Calculated properties

According to RPBE on r2SCAN geometries, Zr migration by the vacancy mechanism in Ru2Al3 (I4/mmm) (starting from Zr on Ru's site and a vacancy of Ru, whose lowest pair has Zr moved to Al's site, rich limits set by the pure elements or spontaneous vacancies, ignoring other compounds) (remark: the same calculation in r2SCAN missed its lab check; diffusion in real samples may be far faster) has an activation energy of diffusion with equilibrium vacancies, Ru-rich of 4.89 eV and an activation energy of diffusion with equilibrium vacancies, Al-rich of 3.21 eV.

According to RPBE on r2SCAN geometries, vacancy-assisted In migration in RuTi (Pm-3m) (Ru-site species + V_Ru pair, chemical-potential range cut off by elemental precipitation or spontaneous vacancies, stability against other compounds not imposed) (remark: the same calculation in r2SCAN missed its lab check; a structure wasn't relaxed in its final electronic state; an upper bound; diffusion in real samples may be far faster) has an activation energy of diffusion with equilibrium vacancies, Ru-rich of 6.28 eV and an activation energy of diffusion with equilibrium vacancies, Ti-rich of 4.79 eV.

According to r2SCAN, Mn migration by the vacancy mechanism in VN (P-6m2) (on V's site, paired with a vacancy of V, rich limits set by the pure elements or spontaneous vacancies, ignoring other compounds) (remark: this method missed its lab check; diffusion in real samples may be far faster) has an activation energy of diffusion with equilibrium vacancies, V-rich of 6.77 eV and an activation energy of diffusion with equilibrium vacancies, N-rich of 4.07 eV.

At the PBEsol on r2SCAN geometries level, vacancy-assisted Mn migration in ScAl (Pm-3m) (Sc-site species + V_Sc pair, chemical-potential range cut off by elemental precipitation or spontaneous vacancies, stability against other compounds not imposed) (remark: the same calculation in r2SCAN missed its lab check; the whole cell distorts, so it may depend on the cell's size; an upper bound; diffusion in real samples may be far faster) shows an activation energy of diffusion with equilibrium vacancies, Sc-rich of 2.86 eV and an activation energy of diffusion with equilibrium vacancies, Al-rich of 1.92 eV.

At the r2SCAN level, vacancy-assisted Ti migration in Ta2C (P-3m1) (Ta-site species + V_Ta pair, chemical-potential range cut off by elemental precipitation or spontaneous vacancies, stability against other compounds not imposed) (remark: this method missed its lab check; diffusion in real samples may be far faster) shows an activation energy of diffusion with equilibrium vacancies, Ta-rich of 8.75 eV and an activation energy of diffusion with equilibrium vacancies, C-rich of 7.65 eV.

According to optB86b-vdW on r2SCAN geometries, Cr migration by the vacancy mechanism in WC (P-6m2) (on W's site, paired with a vacancy of W, rich limits set by the pure elements or spontaneous vacancies, ignoring other compounds) (remark: the same calculation in r2SCAN missed its lab check; diffusion in real samples may be far faster) has an activation energy of diffusion with equilibrium vacancies, W-rich of 10.30 eV and an activation energy of diffusion with equilibrium vacancies, C-rich of 9.81 eV.

According to r2SCAN, vacancy-assisted Cu migration in NiSi2 (Fm-3m) (Si-site species + V_Si pair, chemical-potential range cut off by elemental precipitation or spontaneous vacancies, stability against other compounds not imposed) (remark: this method missed its lab check; diffusion in real samples may be far faster) has an activation energy of diffusion with equilibrium vacancies, Ni-rich of 1.79 eV and an activation energy of diffusion with equilibrium vacancies, Si-rich of 1.95 eV.

According to optB86b-vdW on r2SCAN geometries, vacancy-assisted Fe migration in HfB2 (P6/mmm) (Hf-site species + V_Hf pair, chemical-potential range cut off by elemental precipitation or spontaneous vacancies, stability against other compounds not imposed) (remark: the same calculation in r2SCAN missed its lab check; may not be converged with the cell's size; an upper bound; diffusion in real samples may be far faster) has an activation energy of diffusion with equilibrium vacancies, Hf-rich of 9.71 eV and an activation energy of diffusion with equilibrium vacancies, B-rich of 6.58 eV.

At the optB86b-vdW on r2SCAN geometries level, vacancy-assisted La migration in Ni2Si (Pnma) (Ni-substitutional, in a pair with V_Ni, axes chosen so that c > a > b, rich limits at Δμ_i = 0 or zero vacancy formation energy, whichever is reached first, without other compounds) (remark: the same calculation in r2SCAN missed its lab check; the whole cell distorts, so it may depend on the cell's size; diffusion in real samples may be far faster) shows an activation energy of diffusion with equilibrium vacancies, Ni-rich of 1.87 eV and an activation energy of diffusion with equilibrium vacancies, Si-rich of 1.07 eV.

According to optB86b-vdW on r2SCAN geometries, vacancy-assisted Re migration in Os (P6_3/mmc) (substitutional on the Os site, paired with V_Os) (remark: the same calculation in r2SCAN missed its lab check on differences between solutes) has a diffusion activation energy at the equilibrium vacancy concentration of 6.44 eV and an activation energy of diffusion at a fixed vacancy concentration of 3.13 eV.

At the r2SCAN level, Y migration by the vacancy mechanism in W (Pm-3n) (on W's site, paired with a vacancy of W) (remark: this method missed its lab check on differences between solutes) shows a diffusion activation energy at the equilibrium vacancy concentration of 5.94 eV and an activation energy of diffusion at a fixed vacancy concentration of 2.18 eV.

At the optB86b-vdW on r2SCAN geometries level, vacancy-assisted Zr migration in OsAl (Pm-3m) (Al-site species + V_Al pair, chemical-potential range cut off by elemental precipitation or spontaneous vacancies, stability against other compounds not imposed) (remark: the same calculation in r2SCAN missed its lab check; an upper bound; diffusion in real samples may be far faster) shows an activation energy of diffusion with equilibrium vacancies, Os-rich of 5.86 eV and an activation energy of diffusion with equilibrium vacancies, Al-rich of 6.60 eV.

According to optB86b-vdW on r2SCAN geometries, vacancy-assisted Ir migration in TaN (P-6m2) (N-site species + V_N pair, chemical-potential range cut off by elemental precipitation or spontaneous vacancies, stability against other compounds not imposed) (remark: the same calculation in r2SCAN missed its lab check; diffusion in real samples may be far faster) has an activation energy of diffusion with equilibrium vacancies, Ta-rich of 4.87 eV and an activation energy of diffusion with equilibrium vacancies, N-rich of 7.54 eV.

At the r2SCAN level, vacancy-assisted Bi migration in ZrN (Fm-3m) (Zr-site species + V_Zr pair, chemical-potential range cut off by elemental precipitation or spontaneous vacancies, stability against other compounds not imposed) (remark: this method missed its lab check; diffusion in real samples may be far faster) shows an activation energy of diffusion with equilibrium vacancies, Zr-rich of 6.15 eV and an activation energy of diffusion with equilibrium vacancies, N-rich of 3.93 eV.

At the r2SCAN level, Nb migration by the vacancy mechanism in MoSi2 (I4/mmm) (on Mo's site, paired with a vacancy of Mo, rich limits set by the pure elements or spontaneous vacancies, ignoring other compounds) (remark: this method missed its lab check; may not be converged with the cell's size; a structure wasn't relaxed in its final electronic state; an upper bound; diffusion in real samples may be far faster) shows an activation energy of diffusion with equilibrium vacancies, Mo-rich of 10.34 eV and an activation energy of diffusion with equilibrium vacancies, Si-rich of 8.93 eV.

At the RPBE on r2SCAN geometries level, vacancy-assisted Be migration in Hf (P6_3/mmc) (substitutional on the Hf site, paired with V_Hf) (remark: the same calculation in r2SCAN missed its lab check on differences between solutes) shows a diffusion activation energy at the equilibrium vacancy concentration of 3.05 eV and an activation energy of diffusion at a fixed vacancy concentration of 0.80 eV.

According to optB86b-vdW on r2SCAN geometries, Rh migration by the vacancy mechanism in HfN (Fm-3m) (on N's site, paired with a vacancy of N, rich limits set by the pure elements or spontaneous vacancies, ignoring other compounds) (remark: the same calculation in r2SCAN missed its lab check; diffusion in real samples may be far faster) has an activation energy of diffusion with equilibrium vacancies, Hf-rich of 3.29 eV and an activation energy of diffusion with equilibrium vacancies, N-rich of 4.94 eV.

At the PBEsol on r2SCAN geometries level, In migration by the vacancy mechanism in Ti2AlN (P63/mmc) (on Al's site, paired with a vacancy of Al) (remark: the same calculation in r2SCAN missed its lab check; diffusion in real samples may be far faster) shows a diffusion activation energy at the equilibrium vacancy concentration, bulk Al reference of 3.78 eV.

According to RPBE on r2SCAN geometries, vacancy-assisted Cd migration in NbN (P-6m2) (Nb-site species + V_Nb pair, chemical-potential range cut off by elemental precipitation or spontaneous vacancies, stability against other compounds not imposed) (remark: the same calculation in r2SCAN missed its lab check; diffusion in real samples may be far faster) has an activation energy of diffusion with equilibrium vacancies, Nb-rich of 5.45 eV and an activation energy of diffusion with equilibrium vacancies, N-rich of 3.54 eV.

At the optB86b-vdW on r2SCAN geometries level, vacancy-assisted Ti migration in Mo3Si (Pm-3n) (Mo-site species + V_Mo pair, chemical-potential range cut off by elemental precipitation or spontaneous vacancies, stability against other compounds not imposed) (remark: the same calculation in r2SCAN missed its lab check; diffusion in real samples may be far faster) shows an activation energy of diffusion with equilibrium vacancies, Mo-rich of 5.22 eV and an activation energy of diffusion with equilibrium vacancies, Si-rich of 4.82 eV.

According to optB86b-vdW on r2SCAN geometries, Zn migration by the vacancy mechanism in RhAl (Pm-3m) (on Rh's site, paired with a vacancy of Rh, rich limits set by the pure elements or spontaneous vacancies, ignoring other compounds) (remark: the same calculation in r2SCAN missed its lab check; an upper bound; diffusion in real samples may be far faster) has an activation energy of diffusion with equilibrium vacancies, Rh-rich of 4.92 eV and an activation energy of diffusion with equilibrium vacancies, Al-rich of 3.18 eV.

At the r2SCAN level, vacancy-assisted Nb migration in MoP (P-6m2) (Mo-site species + V_Mo pair, chemical-potential range cut off by elemental precipitation or spontaneous vacancies, stability against other compounds not imposed) (remark: this method missed its lab check; a structure wasn't relaxed in its final electronic state; diffusion in real samples may be far faster) shows an activation energy of diffusion with equilibrium vacancies, Mo-rich of 6.35 eV and an activation energy of diffusion with equilibrium vacancies, P-rich of 4.94 eV.

At the optB86b-vdW on r2SCAN geometries level, vacancy-assisted vanadium migration in Ti5Si3 (P6_3/mcm) (Ti-site species + V_Ti pair, chemical-potential range cut off by elemental precipitation or spontaneous vacancies, stability against other compounds not imposed) (remark: the same calculation in r2SCAN missed its lab check; diffusion in real samples may be far faster) shows an activation energy of diffusion with equilibrium vacancies, Ti-rich of 5.82 eV and an activation energy of diffusion with equilibrium vacancies, Si-rich of 4.58 eV.

According to r2SCAN, vacancy-assisted Ti migration in RuSi (Pm-3m) (Ru-site species + V_Ru pair, chemical-potential range cut off by elemental precipitation or spontaneous vacancies, stability against other compounds not imposed) (remark: this method missed its lab check; an upper bound; sensitive to the numerical settings; diffusion in real samples may be far faster) has an activation energy of diffusion with equilibrium vacancies, Ru-rich of 4.59 eV and an activation energy of diffusion with equilibrium vacancies, Si-rich of 4.32 eV.

According to RPBE on r2SCAN geometries, Mg migration by the vacancy mechanism in Zr (P63/mmc) (on Zr's site, paired with a vacancy of Zr) (remark: the same calculation in r2SCAN missed its lab check on differences between solutes) has a diffusion activation energy at the equilibrium vacancy concentration of 2.75 eV and an activation energy of diffusion at a fixed vacancy concentration of 0.69 eV.

According to r2SCAN, vacancy-assisted Sn migration in MoC (P-6m2) (Mo-site species + V_Mo pair, chemical-potential range cut off by elemental precipitation or spontaneous vacancies, stability against other compounds not imposed) (remark: this method missed its lab check; diffusion in real samples may be far faster) has an activation energy of diffusion with equilibrium vacancies, Mo-rich of 8.58 eV and an activation energy of diffusion with equilibrium vacancies, C-rich of 8.15 eV.